Compound	Symmetry	System	Functional	Result	measured
Sr2CdAg4Ga3	P-4m2	-	DFT-r2SCAN	unit-cell parameter a 4.509 Å; unit-cell parameter c 11.11 Å; mass density 6.823 g/cm^3; ⟨dNN⟩ 2.803 Å; mean nearest-neighbour (NN) distance of cadmium for a coordination number of 4 2.766 Å	-
Ba9SrCa2	P4/mmm	-	DFT-r2SCAN	unit-cell parameter a 6.925 Å; unit-cell parameter c 15.02 Å	-
YScO3	Pnma	-	DFT-HSE06	unit-cell parameter a 5.693 Å; lattice constant b 7.917 Å; unit-cell parameter c 5.412 Å; mass density 4.952 g/cm^3; ⟨dNN⟩ 2.113 Å; shortest interatomic contact 2.073 Å	density 4.931 g/cm³ (perovskite, from unit-cell volume)
TiSe2	-	As_Se in a sheet, 1 in 24	DFT-r2SCAN	unit-cell parameter a 3.550 Å; separation of the outermost nuclei along the surface normal 3.083 Å; average distance from the dopant site to its 3 nearest neighbors 2.523 Å; relative change in area per atom -0.254 %	-
ordered Sn0.5Ge2Si0.5N4	F-43m	-	DFT-r2SCAN	unit-cell parameter a 8.295 Å	-
Sc3Te4	Pbam	Br_Te (4-fold site), 1 in 16	DFT-r2SCAN	unit-cell parameter a 6.786 Å; lattice constant b 14.32 Å; unit-cell parameter c 4.146 Å; average distance from the dopant site to its 4 nearest neighbors 2.910 Å; ΔV/V (per-atom volumes) -0.894 %	-
RuRh	-	(10-11) surface slab, about 9 Å thick ({20-21} on the underlying hexagonal axes)	DFT-PBEsol	unit-cell parameter a 2.694 Å; lattice constant b 17.73 Å; ⟨dNN⟩ 2.552 Å; separation of the outermost nuclei along the surface normal 8.572 Å	-
La2Pt6Ga	C2/m	-	DFT-r2SCAN	unit-cell parameter a 9.838 Å; lattice constant b 5.694 Å; unit-cell parameter c 6.343 Å; mass density 14.62 g/cm^3; ⟨dNN⟩ 2.648 Å; angle between the a and c axes of the conventional cell 103.9 °	-